First-principles data

We ran DFT (LDA) on ordered GaTe0.5S0.5 (No. 160) (remark: doubtful: it includes the strain energy of another functional's geometry) and found that its formation energy is -0.32 eV per atom.
When Na3Tl2InO6 (No. 12) is calculated with MACE-MPA-0 (machine-learned potential), the bulk modulus is 73 GPa.